First-principles data

With transition-state theory on HSE06-D3(BJ)//r²SCAN+rVV10, we obtain for MoO2Cl2 adsorbed on a full inhibitor layer of 1,2,4-triazole (bound by triazole + OH* → C2H2N3* + H2O; 2.7 per nm²) on amorphous Al2O3 film surface with an areal OH density of 7.2/nm² (cell footprint 1.11 nm², gas pressure set to 10 Pa) (remark: not checked against measurements; one patch of a glass that a learned potential made; the slab has a lower form; with estimated vibrations) a log10 of the fractional coverage of physisorbed or chemisorbed intact molecules in equilibrium with the gas at 400 °C, not counting reactions of -3.8.
Calculations on wurtzite Al0.75Sc0.25N with Zn on 2.08% of the cation sites and Hf on 2.08% of the cation sites (stress-free, one quasi-random Al34Sc12HfZnN48 cell, single domain) with DFT (LDA) (remark: not checked against measurements) yield an elastic stiffness coefficient c11 (Voigt notation) of 319 GPa, an elastic stiffness coefficient c12 (Voigt notation) of 154 GPa, an elastic stiffness coefficient c13 (Voigt notation) of 137 GPa, an elastic stiffness coefficient c33 (Voigt notation) of 227 GPa and an elastic stiffness coefficient c44 (Voigt notation) of 99 GPa.
Calculations on the gas-phase dissociative ionization e⁻ + SeCl(NEtMe) → Se(NEtMe)⁺ + Cl + 2 e⁻ with B2GP-PLYP-D3(BJ)//ωB97X-D3(BJ) (remark: not checked against measurements) yield a thermochemical reaction threshold ΔE(0 K) of 10.00 eV.
Calculations on solid Rh(C5H7O3)3 (C5H7O3 has SMILES COC(=O)C=C(C)[O-]) (molecular crystal, space group P-1, 2 formula units per primitive cell, hypothetical packing copied from the Al analogue) with r²SCAN+rVV10//rev-vdW-DF2 (remark: the same calculation in rev-vdW-DF2 missed its lab check on differences between like compounds) yield an E_sub (no ZPE or thermal corrections) of 148.4 kJ/mol and a subl. enthalpy (298 K, ΔE_static − 2RT approximation) of 143.4 kJ/mol.
With hybrid DFT (HSE06), we obtain for the B–F complex (B_Si–F_i) in α-quartz silica (space group P3_221) (charge -1, spin 1/2, about C1 symmetry, nucleus: F with 1 Si at 1.64 Å, part of the defect, 2.36 Å from the atom with the most spin) a net spin within the atom's Voronoi cell of 0.003 electrons and a site-projected net spin of p character (PAW sphere) of 0.003 electrons.
With DFT (r2SCAN), we obtain for Fd-3m Ge with [Sb_Ge] = 1.4×10²¹ cm⁻³ (3.12% of lattice sites) (periodic array of neutral dopants, at the undoped r2SCAN lattice, conduction band edge taken at L) (remark: the same calculation in HSE06 missed its lab check) a spin–orbit coupling (SOC) correction to the optical mass for rigid-band filling of the pure host to the same electron density of 0.0 %.
With DD-PBE0 on HSE06 geometries, we obtain for interstitial N in wurtzite AlN (space group P63mc) (charge -2, spin 1/2, about Cs symmetry, nucleus: Al with 4 N at 1.77 to 1.90 Å, 3.1 Å from the atom with the most spin) (remark: this charge is never the stable one) a net spin within the atom's Voronoi cell of 0.007 electrons.
With rev-vdW-DF2//r²SCAN+rVV10, we obtain for (3-dimethylaminopropyl)dimethylindium adsorbed on hydroxylated wurtzite ZnO(10-10), with 3.0 terminal OH, 3.0 bridging OH and 3.0 H2O per nm² (coverage 0.75 per nm², intact) (remark: not checked against measurements) an E_slab+ads − E_slab − E_ads,free of -0.64 eV.
With transition-state theory on optB88-vdW//r²SCAN+rVV10, we obtain for RuO4 adsorbed on a full inhibitor layer of butyltrihydroxysilane (bound by Si(nBu)(OH)3 + NH2* → SiC4H11O3* + NH3; 3.4 per nm²) on a-Si3N4 with 4.3 NH2/nm² and 4.3 NH/nm² (cell footprint 1.16 nm², gas pressure set to 10 Pa) (remark: not checked against measurements; one patch of a glass that a learned potential made; the slab has a lower form; with estimated vibrations) a log10 of the fractional coverage of physisorbed or chemisorbed intact molecules in equilibrium with the gas at 250 °C, not counting reactions of -7.1.
Calculations on polar orthorhombic (Pca21) Hf0.5Zr0.5O2 with Al on 6.25% of the cation sites and compensating vacancies on 1.56% of the O sites ((001) film at -1% biaxial strain, one quasi-random Hf15Zr15Al2O63 cell, single domain, axis 1 the long one and 3 along the polarization as counted from fluorite) with DFT (LDA) (remark: not checked against measurements) yield a piezoelectric tensor component e33 of -0.91 C m⁻², a piezoelectric tensor component e31 of -0.54 C m⁻², a piezoelectric tensor component e32 of -1.31 C m⁻², a piezoelectric tensor component e15 of -0.01 C m⁻² and a piezoelectric tensor component e24 of 1.03 C m⁻².
Calculations on a Cl atom (in Cl2HHfO; bonded to Hf) of the adsorbed product of the step O-HfCl3* + H2O → O-HfCl2(OH)* + HCl (earlier: HfCl4 binds at O-H and loses Cl as HCl) on hydroxylated monoclinic ZrO2(-111), with 4.5 bridging OH per nm² (coverage 0.75 per nm²) with HSE06 ΔSCF on r²SCAN+rVV10 geometries (remark: its lab check passed, but had no case like this; the product may have lower forms) yield a binding energy Eb of the chlorine 2p3/2 level with respect to the vacuum level of the surface without adsorbates (calibrated to one measured line) of 203.12 eV.
Calculations on diffusion of the interstitial N along the Σ3 (111)[1-10] symmetric tilt grain boundary in CsCl-type RuAl with DFT-PBEsol (remark: not checked against measurements) yield a barrier height for diffusive migration along [1-10] of 1.04 eV, a barrier height for diffusive migration along [11-2] of 1.04 eV, a lowest-direction migration energy relative to bulk of -0.76 eV and a migration barrier in the easiest direction minus the bulk's, plus the segregation energy of -0.56 eV.